Simulation summary

With DD-r2SCANH with spin-orbit coupling, we obtain for Cu2CdSiSe3S [Cm] an excess of the least direct gap over the band gap by DD-r2SCANH of 0.00 eV.
With DD-r2SCANH with spin-orbit coupling, we obtain for CsAcNb2O7 (cesium actinium niobium oxide) [P4/mmm] an excess of the least direct gap over the band gap by DD-r2SCANH of 0.15 eV.
Calculations on delafossite CuRhO2 with DD-r2SCANH with spin-orbit coupling yield an excess of the least direct gap over the band gap by DD-r2SCANH of 0.60 eV.
With DD-r2SCANH with spin-orbit coupling, we obtain for Sr2Zn2As3 [C2/m] an excess of the least direct gap over the band gap by DD-r2SCANH of 0.05 eV.
With DD-r2SCANH with spin-orbit coupling, we obtain for cation-ordered rock-salt trilithium niobate an excess of the least direct gap over the band gap by DD-r2SCANH of 0.00 eV.
Calculations on pyrite-type GeN2 [Pa-3] with DD-r2SCANH with spin-orbit coupling yield an excess of the least direct gap over the band gap by DD-r2SCANH of 0.52 eV.
With DD-r2SCANH, we obtain for Rb2DyP5O15 [Cc] (remark: 4f levels left out) an excess of the least direct gap over the band gap by DD-r2SCANH of 0.09 eV.
Calculations on Sr3Ga2O6 (strontium gallium oxide) [I4/mmm] with DD-r2SCANH with spin-orbit coupling yield an excess of the least direct gap over the band gap by DD-r2SCANH of 0.68 eV.
Calculations on Ca4Mg3H14 [P-62m] with DD-r2SCANH yield an excess of the least direct gap over the band gap by DD-r2SCANH of 0.13 eV.
With DD-r2SCANH with spin-orbit coupling, we obtain for double perovskite Ca2ScTaO6 an excess of the least direct gap over the band gap by DD-r2SCANH of 0.00 eV.
Calculations on ordered CdTe0.5Se0.5 [P-4m2] with DD-r2SCANH with spin-orbit coupling yield an excess of the least direct gap over the band gap by DD-r2SCANH of 0.00 eV.
Calculations on Cs2LiIr(CN)6 [Fm-3m] with DD-r2SCANH with spin-orbit coupling yield an excess of the least direct gap over the band gap by DD-r2SCANH of 0.39 eV.